DFT results

Crystal & Case & Functional & Remark & Result \\
\hline
the aqueous equilibrium [In(H2O)6]³⁺ + H2PO2⁻ ⇌ [In(H2PO2)(H2O)5]²⁺ + H2O & ligand, in any protonation state: hypophosphite & ωB97M-V/SMD//B3LYP-D4 with 12 explicit outer waters & this method missed its lab check; the method's mean absolute error on like measurements is 1.8 log units & log10 of the stability constant at 25 °C 4.1; Δ$_{r}$G⦵(25 °C) -23.5 kJ mol⁻¹ \\
[Cr(H$_{2}$O)$_{6}$]^3+ + C$_{2}$O$_{4}$^2- = [Cr(C$_{2}$O$_{4}$)(H$_{2}$O)$_{4}$]^+ + 2 H$_{2}$O (aqueous) & ligand, in any protonation state: oxalate & r2SCAN-D4/SMD//B3LYP-D4 with no outer waters & the same calculation in ωB97M-V/SMD missed its lab check; the method's mean absolute error on like measurements is 8.8 log units & log10 of the stability constant at 25 °C 27.5 \\